DFT results

## Hf2BiKO6 (Amm2, no. 38)
SCAN results
m_e*: 1.13 m_e

## ZrHf2SiO8 (I-4m2, no. 119)
r²SCAN results
m_e*: 0.62 m_e

## Sr2HfPbO6 (I4/m)
r2SCAN+rVV10 results
m_e*: 0.41 m_e

## ScAuO2 (R-3m, no. 166)
GGA-PBE results
m_e*: 0.62 m_e

## MoAl6O12 (R-3, no. 148), +3.38% shear strain between [11-20] and [1-100]
DFT-LDA results
remark: doubtful: the result may have an error that comes from the set-up or the analysis
m_e*: 4.36 m_e

## SnTiCaSrO6 (Pmmm, no. 47)
r²SCAN results
remark: doubtful
m_e*: 1.84 m_e

## ordered Cd0.5Zn0.5Te (P3m1, no. 156), +0.75% biaxial strain in the (0001) plane
GGA-PBE results
m_e*: 0.06 m_e

## CuNaH2S2 (Pccm, no. 49), -1% biaxial strain in the (010) plane
GGA-PBE results
m_e*: 0.34 m_e

## Sc2GaAlO6 (R3)
GGA-PBEsol results
m_e*: 0.63 m_e

## BiNb2TaO10 (Amm2, no. 38)
r²SCAN results
m_e*: 1.07 m_e

## SnSi6C7 (R3m, no. 160)
GGA-PBEsol results
m_e*: 0.41 m_e

## GeSiN2O (P21, no. 4)
revPBE+D3(BJ)-ATM results
m_e*: 0.43 m_e

## alpha-Bi2SeO5, -4.5% biaxial strain in the (100) plane
DFT-LDA results
m_e*: 0.66 m_e

## ZnSiS3 (R3c, no. 161)
GGA-PBE results
m_e*: 0.15 m_e

## PbZrBa2O6 (P4/mmm, no. 123), +3% uniaxial strain along [001], other dimensions held
GLLB-SC results
m_e*: 0.24 m_e

## GeSn2S3Se3 (Cm), on the lattice of ZrSn2S3Se3
rev-vdW-DF2 results
remark: doubtful
m_e*: 0.36 m_e